Simulation summary

Task: estimate the r2SCAN result for Ca$_2$SnS$_3$ (space group P$\bar{3}$m1, no. 164).
Answer: Pugh's ratio B/G 1.61, longitudinal sound velocity v$_L$ 5.68 km/s, transverse wave speed c$_T$ 3.31 km/s, mean sound velocity v$_m$ 3.67 km/s, Debye temperature (Θ$_D$) 380 K and minimum lattice contribution to the thermal conductivity 0.83 W/(m·K)

Task: estimate the r2SCAN shifted to the HSE06 gap result for TaSbO$_5$ (space group C2/c, no. 15).
Answer: photon energy at which the direct absorption coefficient reaches 1 μm⁻¹ 5.13 eV, calculated blueshift of the absorption onset from the bandgap 0.74 eV, photon energy at which the direct absorption coefficient reaches 10 μm⁻¹ 5.86 eV, direct contribution to the absorption coefficient at 589 nm 0.00 per μm and ideal solar cell efficiency η (thickness L = 0.5 μm, direct absorption) 0.0 %

Task: estimate the r2SCAN+rVV10 result for BaRhBiSb (space group Cmcm).
Answer: mean Bader charge on barium atoms 1.26 e, mean Bader charge on rhodium atoms -0.73 e, mean Bader charge on bismuth atoms -0.55 e and mean Bader charge on antimony atoms 0.03 e

Task: estimate the r2SCAN+rVV10 result for SrMgAsBr (space group R$\bar{3}$m, no. 166).
Answer: cell volume per atom 29 Å^3/atom